Computed values

At the r²SCAN+rVV10 level, the (0001) facet of WSeS (P321) shows an E_vac − E_VBM of 5.90 eV.
According to r²SCAN+U, CsLiNi12Sb2O18 (P-1) has a volumetric mass density of 5.79 g cm⁻³ and an E_compound − E_competing phases of 29 meV per atom.
According to HSE, Bi2Cd3OF10 (R-3m) has a calculated bandgap of 4.02 eV.
At the r²SCAN level, the (012) facet of CaAlBO4 (Pnma) shows a surface energy per unit area of 1.32 J/m².
According to r²SCAN, the (110) surface of B20 PtAl (P213) has a WF of 4.65 eV.
According to r²SCAN+rVV10, the (201) facet of CdInO(OH)2F (Cm) (remark: may be polar) has a surface energy per unit area of 0.75 J/m².
According to PBEsol against the same mixture relaxed again, IrPd2Al2Bi (P4/nmm) (compare: mixture) has a ΔE vs. competing-phase mixture (PBEsol) of 48 meV per atom.
According to r²SCAN, the (100) facet of Gd2TiO5 (P2_1/c) (remark: about 0.8 eV more on a face of like energy) has an electron affinity (semilocal DFT) of 2.01 eV and a semilocal ionisation potential IP = E_vac − E_V of 6.48 eV.
At the r²SCAN level, Co7AsP3 (I4/mmm) shows an E_form of -0.37 eV per atom.
According to r²SCAN, KZnSiO2(BO3) (P2_12_12_1) has a mean atomic volume of 14.4 Å³/atom.
According to r²SCAN+rVV10, CaAc2ZrTe6 (P2_1/c) has a net magnetic moment μ of 0.00 μ_B/atom.
According to r²SCAN, Ti12Si17As7 (Amm2) has an E_compound − E_competing phases of 36 meV per atom and a density of states at the Fermi level of 0.23 per eV per atom.
At the r²SCAN+rVV10 level, a neutral As monovacancy in Ca8MgCd3As4Te6 (Pm) (As-rich limit) shows an energy of formation of 2.92 eV.
At the r²SCAN level, Sc6Ta2C7 (Fm-3m) shows a shear elastic modulus of 137 GPa and a modulus of elasticity in tension of 330 GPa.
At the r²SCAN level, CsTlSn2O3 (P213) shows a calculated bandgap of 2.17 eV.
At the r²SCAN level, the (0001) facet of Sm3Sc2Pt3 (P6_3/mcm) shows a surface energy per unit area of 1.08 J/m².
At the r²SCAN level, the (10-10) facet of ThOs2P2 (P3_221) (remark: may be polar) shows a surface energy per unit area of 1.86 J/m².
According to r²SCAN+rVV10, AlIrBr2Cl4 (C2/c) has an E_form of -1.18 eV per atom.
According to r²SCAN+rVV10, Na21Sr2O(CN2)11(NH2) (P1) has a net magnetic moment μ of 0.00 μ_B/atom.
At the r²SCAN level, A15 Ta3Si (Pm-3n) (elements: metals) shows a lowest formation energy of an A_B + B_A antisite defect pair of 0.82 eV.
According to HSE06+D3, Si4BiAsH4 (R3m) has a calculated direct gap E_g^dir of 1.92 eV, a calculated E_g (with SOC) of 1.29 eV, a volumetric mass density of 3.66 g cm⁻³ and an E_compound − E_competing phases of 126 meV per atom.
At the r²SCAN level, Si3O3N2 (Cmc21) shows a volumetric mass density of 2.77 g cm⁻³, an E_compound − E_competing phases of 6 meV per atom and an E_coh per atom of 6.28 eV per atom.
At the HSE level, Y3O3TeI (P4/nmm) shows a calculated bandgap of 1.67 eV.
At the r²SCAN level, a dilute U solute in Mo2C (Pbcn) shows a Mo-site substitutional solution enthalpy of U of 1.23 eV, a solution energy of U on the Mo site at saturation of 2.03 eV and a relaxation volume of U on the Mo site of 9.1 Å³.
At the HSE level, BiZn2Sb3O12 (Cmm2) shows an E_form of -1.30 eV per atom.
At the r²SCAN level, the (321) facet of LiFe3Rh4 (Im-3m) shows a surface energy per unit area of 2.32 J/m².
At the r²SCAN level, the (11-20) facet of Na3PO3S (R3c) shows a surface energy per unit area of 0.44 J/m².
At the r²SCAN level, Ca3Pd12Ag (Im-3m) shows a B_0 of 119 GPa.
According to r²SCAN, the (110) surface of Au2HfIn (Fm-3m) has a surface energy per unit area of 1.12 J/m².
According to r²SCAN+rVV10, YAcSe3 (Cmcm) has a mean atomic volume of 28.7 Å³/atom.
According to r²SCAN, orthorhombic CaNbO3 has a mean atomic volume of 12.2 Å³/atom.
At the r²SCAN level, Y2Be2SiO7 (P21) shows an E_compound − E_competing phases of 34 meV per atom.